- SnGeSeTe [Pmm2], Cu substituting for Ge, under -0.75% of biaxial strain in the (001) plane (on the ordered crystal's own axes), 25% Cu: PBEsol computed gap between filled and empty levels 0.000 eV
- tetragonal tungsten trioxide [No. 113], N$_{\mathrm{O}}$ defect (next to 1 W), 8.33% N: PBEsol computed gap between filled and empty levels 0.000 eV
- monoclinic InGa$_3$AlSb$_5$ [No. 8], Sn$_{\mathrm{Sb}}$ defect (next to 1 Ga and 3 In), 1 in 15: revTPSS computed gap between filled and empty levels 0.000 eV
- wurtzite indium arsenide [No. 186], Si$_{\mathrm{In}}$ defect, 12.5% Si: PBEsol computed gap between filled and empty levels 0.000 eV